According to PBEsol, RuNiRh [I4mm] has a bulk modulus K of 281 GPa. At the OFR2 level, SnGe<sub>2</sub>Si<sub>5</sub> [Pmm2] (-3.6% biaxial strain in the (100) plane, other dimensions held) shows a strain energy of 42.09 meV per atom and a mean in-plane stress σ<sub>∥</sub> (positive = tensile) of -8.439 GPa. According to BEEF-vdW, Ta<sub>3</sub>Nb<sub>3</sub>As<sub>3</sub>Sb<sub>2</sub>P [C2] (-2.25% biaxial strain in the (001) plane, other dimensions held) has a theoretical energy gap of 0.0 eV. At the r²SCAN level, Ga<sub>2</sub>Se<sub>3</sub> [I4<sub>1</sub>md] (+2.4% biaxial strain in the (001) plane, other dimensions held) shows a mean nearest-neighbour (NN) spacing of 2.398 Å, a smallest first-neighbour distance of selenium of 2.377 Å and a maximum first-shell bond length around selenium of 2.494 Å. According to optPBE-vdW, Au<sub>2</sub>SnSb<sub>2</sub> [C2/m] has a mean atomic volume of 25 Å³/atom. According to r²SCAN, WNi<sub>3</sub>Mg<sub>2</sub> [P4/mmm] has a unit-cell parameter a of 2.740 Å, a unit cell dimension c of 10.72 Å, a mass per unit volume of 8.433 g/cm^3 and a mean nearest-neighbour (NN) spacing of 2.612 Å. According to r²SCAN, TaW<sub>5</sub>Nb<sub>2</sub> [I4/mmm] has a theoretical energy gap of 0.0 eV. At the r²SCAN+D3(BJ) level, GaCl2Br [C2/m] (at 1.5 GPa) shows a maximum first-shell bond length around bromine of 2.261 Å and a ΔV/V<sub>0</sub> of -10.84 %. According to r²SCAN, Cs<sub>2</sub>Rb<sub>2</sub>AuIBr<sub>2</sub> [Cmmm] has an average distance from I to its 6 nearest neighbors of 3.717 Å. According to r²SCAN+D3(BJ)-ATM, BaTlO<sub>6</sub>I [P312] has a mean atomic volume of 17 Å³/atom. At the HSEsol level, La<sub>4</sub>Mg<sub>3</sub>Ga [R-3m] shows a theoretical energy gap of 0.0 eV. According to r²SCAN, Pd<sub>2</sub>B [Pnnm] (-3.6% biaxial strain in the (100) plane, other dimensions held) has a lowest ω<sub>opt</sub>(Γ) (< 0 if imaginary) of 118.3 1/cm.